Calculated properties

Task: estimate the r²SCAN+rVV10 result for the (11-20) surface of MgTi5 in P-6m2 (7.3 Å film).
Answer: DOS within ~0.2 eV of EF 1.092 states/eV per atom

Task: estimate the DFT (r2SCAN) result for Hg3CdSeSTe2 in Pm.
Answer: mean atomic volume 31.5 Å³/atom

Task: estimate the GAM result for a (100) slab of SrPdAuSi2 (strontium palladium gold silicide) in I-4m2 (4.3 Å film) (remark: doubtful).
Answer: DOS within ~0.2 eV of EF 0.487 states/eV per atom

Task: estimate the DFT (r2SCAN) result for the Pt_Pd defect (4-fold site) in La2Pd3AgP4 (lanthanum palladium silver phosphide) in C222 (1 in 9).
Answer: substitution energy 0.08 eV

Q: What does BEEF-vdW give for a (110) slab of intermetallic NbRh2Al (about 8 Å thick, with Sn for the outermost Al)?
A: The workfunction is 4.54 eV.

Task: estimate the DFT (r2SCAN) result for Co3NiCu10 in C2.
Answer: total magnetic moment per atom 0.41 Bohr magnetons per atom

Q: What does MACE-MPA-0 (machine-learned potential) give for Sr2Cu3S2O3 in Imm2 (remark: doubtful: the cell and its end members may not have kept one structure)?
A: The Sr2Cu3O5–Sr2Cu3S5 mixing energy (Immm endmembers as reference) is 125.0 meV per atom.

Q: What does SevenNet-l3i5 (machine-learned potential) give for a neutral N interstitial in RhCu7 in Fm-3m (32-atom cell, Rh-rich)?
A: The energy of formation is 0.99 eV.

Q: What does MS-PBEl give for the Rh_Ir defect in Cu3Au-type TaIr3 (1 in 24) (remark: doubtful: it includes the strain energy of another functional's geometry)?
A: The substitution energy is 0.03 eV.

Q: What does HSE06+D3 give for an isolated sheet of Mg3Sn5O8 (magnesium tin oxide) in Cmm2 (2 layers) (remark: doubtful)?
A: The electron affinity is 3.22 eV.

Task: estimate the MACE-MPA-0+D3(BJ) (machine-learned potential) result for the neutral Li_i defect in AuInTe2 (gold indium telluride) in Pbcn (32-atom cell, from the pure elements).
Answer: energy of formation -1.15 eV

Q: What does DFT (r2SCAN) give for a neutral Ga-on-Mg antisite in Mg3Ru2Ga3 in P-62m (24-atom cell)?
A: The average nearest-neighbor outward relaxation at the defect site is -0.020 angstrom and the maximum change in position of a host atom is 0.110 angstrom.

Task: estimate the rev-vdW-DF2 result for the neutral Ir_Ti defect in CaTi2IrO8 (calcium titanium iridium oxide) in Cmmm (24-atom cell).
Answer: DOS within ~0.4 eV of EF 0.416 states/eV per atom

Task: estimate the DFT (PBEsol) result for the Se_C defect in diamond (C) (1 in 54) (remark: doubtful).
Answer: optical reflectivity at a wavelength of 589 nm 4.589 %, 589 nm refractive index 1.356, k at 589 nm 0.366, 193 nm refractive index 3.003 and k at 193 nm 0.532

Task: estimate the DFT (r2SCAN) result for Ca3MoO6 (calcium molybdenum oxide) in R-3.
Answer: computed maximum gap around the Fermi energy 2.987 eV and computed energy gap between occupied and unoccupied states 2.987 eV

Task: estimate the rev-vdW-DF2 result for the (010) surface of Ba2SrPd in Immm (9.1 Å film).
Answer: DOS within ~0.2 eV of EF 0.964 states/eV per atom